First-principles data

NaBaHI in #129 | r2SCAN+rVV10 | V/N 36.1 A^3/atom
KPb2SbTe4 in #12 | r2SCAN+rVV10 | E_form -0.54 eV/atom
Cs2CaPbH6 in #123 | DFT-r2SCAN | calculated band gap 0.41 eV
K3AuSO4 in #215 | r2SCAN+rVV10 | theoretical density 3.46 g/cm3 | energy relative to competing phases 246 meV atom⁻¹ | cohesion energy 3.80 eV/atom
La2SiO4Te in #57 | DFT-r2SCAN | electron band mass 5.01 m0
ScZr3Cd4 in #139 | DFT-r2SCAN | electron velocity at the Fermi level 2.63 10⁵ m/s
Li3VS4 in P-43m | DFT-r2SCAN | E_form -1.26 eV/atom
PrTiN2 in #59 | DFT-r2SCAN | V/N 13.7 A^3/atom
Te6O11Cl2 in P21 | DFT-r2SCAN | ε(0) 16.9
CaSn3 in #221 | PBEsol with the coupling to phonons | Sommerfeld coefficient 3.45 mJ/(mol K²)
Na7CdBC57 in P1 | DFT-PBEsol | V/N 11.3 A^3/atom
RaLaAgCl6 in #174 | r2SCAN+rVV10 | ε(0) 11.3